First-principles data

Crystal & Space group & measured & Functional & Result \\
\hline
Ca1 Co2 Ge2 & #139 & - & DFT-r2SCAN & lowest optical phonon at the zone centre (negative if imaginary) 152.9 cm⁻¹ \\
B3 aluminum phosphide & - & smallest direct gap 3.6 eV (cubic, 4.2 K, at Γ point) & DFT-HSE06 & theoretical smallest direct gap 4.189 eV \\
As2 B5 Bi2 Sb1 & #160 & - & optB88-vdW & theoretical smallest direct gap 0.400 eV \\
Ga5 N1 P4 & #44 & - & DFT-r2SCAN & mean electron effective mass 0.13 m_e \\